{"compound": "Er3SmS6(20-1) slab", "space_group": "P2_1/m", "method": "r²SCAN", "specific surface energy [J m⁻²]": 0.8}
{"compound": "ZnCu3LiSi2S7(100) slab", "space_group": "P1", "method": "r²SCAN", "specific surface energy [J m⁻²]": 0.4}
{"compound": "BaCaSiO4", "space_group": "Pnma", "system": "(011) surface", "method": "r²SCAN", "specific surface energy [J m⁻²]": 0.8}
{"compound": "PbInPtPd(131) slab", "space_group": "Cmcm", "method": "PBEsol", "specific surface energy [J m⁻²]": 0.9}
{"compound": "NbCuO3(201) slab", "space_group": "C2/m", "method": "r2SCAN+U", "specific surface energy [J m⁻²]": 0.7}
{"compound": "SnSr3SeS3(10-11) slab", "space_group": "R3m", "method": "r²SCAN", "remark": "may be polar", "specific surface energy [J m⁻²]": 0.4}
{"compound": "Ga16Al15Si2As31", "space_group": "Cm", "system": "(115) surface", "method": "r²SCAN", "specific surface energy [J m⁻²]": 0.8}
{"compound": "HoLiS2(0001) slab", "space_group": "R-3m", "method": "r²SCAN", "specific surface energy [J m⁻²]": 0.4}
{"compound": "ordered MgIn0.2Al1.8Te4(210) slab", "space_group": "I-4", "method": "r2SCAN+rVV10", "specific surface energy [J m⁻²]": 0.6}
{"compound": "low-temperature phase BiMn(11-21) slab", "method": "r²SCAN", "remark": "perhaps lowered by a distortion", "specific surface energy [J m⁻²]": 0.7}
{"compound": "InZnY3CaSe8(01-15) slab", "space_group": "R3m", "method": "r2SCAN+rVV10", "specific surface energy [J m⁻²]": 0.6}
{"compound": "Al3SbP2(001) slab", "space_group": "P-42_1m", "method": "r2SCAN+rVV10", "specific surface energy [J m⁻²]": 1.0}
{"compound": "Ti3Ta2Re4Pd", "space_group": "P4/mmm", "system": "(102) surface", "method": "r²SCAN", "specific surface energy [J m⁻²]": 3.0}
{"compound": "Sn2K2O3(101) slab", "space_group": "P4_2/nnm", "method": "r²SCAN", "specific surface energy [J m⁻²]": 0.6}
{"compound": "CuCoO2", "space_group": "P63/mmc", "system": "(21-30) surface, no spin", "method": "r2SCAN+U", "specific surface energy [J m⁻²]": 1.8}
{"compound": "MnBi7GdGe7Te20(101) slab", "space_group": "Cm", "method": "r2SCAN+rVV10", "specific surface energy [J m⁻²]": 0.4}